DFT results

crystal	space group	case	theory	remark	result
ATO-type SiO2 at 315 K and 4 bar	-	10% CF4 in N2, emptied to 0.02 bar	our DFT code (r²SCAN-D4)	-	working capacity 0.539 mmol/g
+0.35%-strained Si containing 1×10¹⁶ B atoms/cm³	-	-	VASP (PBEsol)	the next with an even envelope	splitting to the next level 23.6 meV
Ba₂Rh	Cmcm	(041)-oriented surface	DFT-PBE	-	work function 2.32 eV
trigonal SrGe₂	-	-	DFT-PBE	-	net moment 0.00 μB per atom
ThCr2Si2-type BaCo₂As₂	I4/mmm	non-spin-polarized	DFT-r2SCAN	-	energy of formation -0.60 eV per atom
RhTaO₄	I4₁md	-	r²SCAN+rVV10	-	calculated least direct gap 1.36 eV
LaCuTe₂	P2₁/c	-	DFT-r2SCAN	-	volume 28.3 Å³ per atom
PdCuH	P4/mmm	(101)-oriented surface, alternative termination	r²SCAN+rVV10	-	surface energy 1.38 J/m²